DFT results

| Crystal | Symmetry | Case | Functional | Remark | Result | measured |
|---|---|---|---|---|---|---|
| Cd₇SSe₂Te₄ | Cm | +1.6% (001) biaxial strain | HSE06@PBE | - | calculated band-gap energy 1.06 eV | - |
| Sn₄S₃Se | C2/m | - | r2SCAN | - | avg. NN distance at the Sn site (6 neighbors) 2.932 angstrom | - |
| Zr₃CN₂ | C2/m | under +5.4% shear between [001] and [010] | r2SCAN+D3(BJ) | - | near-Fermi-level density of states (DOS, window half-width ≈ 0.4 eV) 0.277 states/eV per atom | - |
| Ge₂SbGaTe₅ | P3m1 | -1.5% (0001) biaxial strain | PBE | doubtful | near-Fermi-level density of states (DOS, window half-width ≈ 0.2 eV) 0.326 states/eV per atom | - |
| L10 PtPd | P4/mmm | -0.75% biaxial strain in the (001) plane | PBE | - | minimum optical phonon frequency ω_min at the Γ point (imaginary modes negative) 138.1 1/cm | - |
| GaSe | P6₃/mmc | - | PBE+D3(BJ) | - | near-Fermi-level density of states (DOS, window half-width ≈ 0.2 eV) 0.280 states/eV per atom; Fermi-surface average of v_F 8.751 10⁵ m/s | - |
| cubic SrTiO₃ | Pm3̄m | - | GW (G0W0 from PBEsol) | - | calculated minimum vertical band gap 3.793 eV | smallest direct gap = 3.75 eV (cubic perovskite, Γ-Γ) |
| Cd2MgTe3 | I-4m2 | - | PET-OMat-S+D3(BJ) (machine-learned potential) | - | C44 16.13 GPa; Poisson's ratio (Hill) 0.369; polycrystalline longitudinal elastic wave velocity v_l 3.204 km s⁻¹; transverse sound velocity v_t of the polycrystalline aggregate 1.460 km s⁻¹; Debye temperature Θ_D from the average sound velocity 151.1 K | - |